Sn₅Si₇ in Pmm2, neutral vacant silicon site (VSi) (site 3 of 7), periodic cell with 24 atoms by HSE06 (remark: doubtful: the moment doesn't fit the electron count, so bands are partly filled on this k-mesh) -> net spin magnetic moment per cell 0.750 Bohr magnetons, maximum site-projected spin moment 0.060 Bohr magnetons
NpOSe in P4/nmm, As substituting for Se, 1 in 8 by HSE12s -> net spin magnetic moment per cell 23.39 Bohr magnetons, maximum site-projected spin moment 2.927 Bohr magnetons